Simulation summary

cubic Hg2Ta2O7 (Fd-3m, #227) / r²SCAN / elastic constant (C11): 276 GPa / elastic constant (C12): 128 GPa / elastic constant (C44): 88.4 GPa
monoclinic Sb2O5 (C2/c, #15) / r²SCAN / elastic constant (C46): -31.9 GPa
tetragonal Nb2AlSb3 (P-4m2, #115) / r²SCAN / elastic constant (C11): 215 GPa / elastic constant (C12): 81.2 GPa / elastic constant (C13): 59.6 GPa / elastic constant (C33): 269 GPa / elastic constant (C44): 76.9 GPa / elastic constant (C66): 113 GPa
cubic LaAg5 (F-43m, #216) / r²SCAN / elastic constant (C11): 117 GPa / elastic constant (C12): 70.4 GPa / elastic constant (C44): 22.8 GPa
orthorhombic Sc2Cu3 (Fdd2, #43) / r²SCAN / elastic constant (C11): 123 GPa / elastic constant (C12): 87.5 GPa / elastic constant (C13): 89.8 GPa / elastic constant (C22): 122 GPa / elastic constant (C23): 90.3 GPa / elastic constant (C33): 128 GPa
monoclinic CaV2O6 (C2/m, #12) / r²SCAN / elastic constant (C44): 62.6 GPa / elastic constant (C55): 35.9 GPa / elastic constant (C66): 20.7 GPa / elastic constant (C15): -22.0 GPa / elastic constant (C25): -1.2 GPa / elastic constant (C35): -24.0 GPa
Cs4Ge(P2S6)2 (C2/c) / r²SCAN+rVV10 / elastic constant (C11): 21.4 GPa / elastic constant (C12): 9.6 GPa / elastic constant (C13): 5.8 GPa / elastic constant (C22): 16.6 GPa / elastic constant (C23): 9.4 GPa / elastic constant (C33): 29.6 GPa
triclinic C4H14F2N2O10P2U2 (P-1, #2) / r²SCAN+rVV10 / elastic constant (C24): 18.6 GPa / elastic constant (C25): 3.8 GPa / elastic constant (C26): -3.2 GPa / elastic constant (C34): 11.2 GPa / elastic constant (C35): 8.7 GPa / elastic constant (C36): -0.6 GPa
cubic TaMnRuGe (F-43m, #216) / r²SCAN / elastic constant (C11): 425 GPa / elastic constant (C12): 174 GPa / elastic constant (C44): 117 GPa
trigonal Rh3Zn2Ge (P-3m1, #164) / r²SCAN / elastic constant (C11): 328 GPa / elastic constant (C12): 158 GPa / elastic constant (C13): 140 GPa / elastic constant (C33): 341 GPa / elastic constant (C44): 83.6 GPa / elastic constant (C14): 10.7 GPa
orthorhombic La4YSc (Cmmm, #65) / r²SCAN / elastic constant (C44): 29.3 GPa / elastic constant (C55): 27.8 GPa / elastic constant (C66): 28.4 GPa
triclinic BaAu2SnSe3S (P1, #1) / r²SCAN+rVV10 / elastic constant (C11): 45.9 GPa / elastic constant (C12): 23.5 GPa / elastic constant (C13): 26.5 GPa / elastic constant (C22): 47.0 GPa / elastic constant (C23): 28.4 GPa / elastic constant (C33): 53.7 GPa
orthorhombic MnCo5Al6 (Cmmm, #65) / r²SCAN / elastic constant (C44): 150 GPa / elastic constant (C55): 153 GPa / elastic constant (C66): 61.9 GPa
triclinic Ca2Fe3O8 (P-1, #2) / r²SCAN+U / elastic constant (C11): 209 GPa / elastic constant (C12): 110 GPa / elastic constant (C13): 71.6 GPa / elastic constant (C22): 195 GPa / elastic constant (C23): 77.7 GPa / elastic constant (C33): 194 GPa
orthorhombic Cr5O12 (Pbcn, #60) / r²SCAN+U / elastic constant (C44): 57.8 GPa / elastic constant (C55): 52.4 GPa / elastic constant (C66): 45.4 GPa
triclinic Mg2ZnSi2 (P-1, #2) / r²SCAN / elastic constant (C44): 48.3 GPa / elastic constant (C55): 16.7 GPa / elastic constant (C66): 24.6 GPa / elastic constant (C14): -10.0 GPa / elastic constant (C15): 10.7 GPa / elastic constant (C16): 14.8 GPa
monoclinic Hf4Ir3Pd (Pm, #6) / r²SCAN / elastic constant (C11): 247 GPa / elastic constant (C12): 179 GPa / elastic constant (C13): 164 GPa / elastic constant (C22): 300 GPa / elastic constant (C23): 153 GPa / elastic constant (C33): 171 GPa
triclinic Cu2AuF6 (P-1, #2) / r²SCAN / elastic constant (C11): 67.2 GPa / elastic constant (C12): 26.7 GPa / elastic constant (C13): 36.9 GPa / elastic constant (C22): 28.4 GPa / elastic constant (C23): 25.0 GPa / elastic constant (C33): 51.1 GPa
monoclinic Na4InSbO6 (C2, #5) / r²SCAN / elastic constant (C44): 38.5 GPa / elastic constant (C55): 44.9 GPa / elastic constant (C66): 69.4 GPa / elastic constant (C15): 7.0 GPa / elastic constant (C25): -2.0 GPa / elastic constant (C35): 1.5 GPa
tetragonal Y8BiSb5 (I-4, #82) / r²SCAN+rVV10 / elastic constant (C16): 0.1 GPa
WMo5 (C2/m) / r²SCAN / elastic constant (C11): 508 GPa / elastic constant (C12): 168 GPa / elastic constant (C13): 166 GPa / elastic constant (C22): 450 GPa / elastic constant (C23): 225 GPa / elastic constant (C33): 450 GPa
BaAgGe (Imm2) / r²SCAN / elastic constant (C11): 95.2 GPa / elastic constant (C12): 26.6 GPa / elastic constant (C13): 35.8 GPa / elastic constant (C22): 69.1 GPa / elastic constant (C23): 31.2 GPa / elastic constant (C33): 56.5 GPa
tetragonal Mg4NbPd5 (P4/mmm, #123) / r²SCAN / elastic constant (C11): 201 GPa / elastic constant (C12): 66.0 GPa / elastic constant (C13): 99.0 GPa / elastic constant (C33): 149 GPa / elastic constant (C44): 75.3 GPa / elastic constant (C66): 47.2 GPa
Ba2Ga2Ge2P (C2/m) / r²SCAN / elastic constant (C11): 84.4 GPa / elastic constant (C12): 35.0 GPa / elastic constant (C13): 27.0 GPa / elastic constant (C22): 81.0 GPa / elastic constant (C23): 33.9 GPa / elastic constant (C33): 58.6 GPa